Simulation summary

Calculations on IrInO₄ (I4₁md, no. 109) with r²SCAN yield a field gradient Vzz (In) of 14.4 ×10²¹ V/m², a field gradient's asymmetry (In) of 0.38, a quadrupole coupling size (In) of 270 MHz and a highest NQR line (In) of 44.4 MHz.
Calculations on Ti2CrSi2 (P4/mbm) with r²SCAN yield a colour CIELAB (L*) of 79, a colour CIELAB (a*) of -1, a colour CIELAB (b*) of 2 and a colour CIELAB (C*) of 2.